Computed values

ordered Mg0.2Hg0.2Zn0.6Se in R3m, #160; DFT-r2SCAN; hole mass (harmonic mean over directions): 0.329 m_e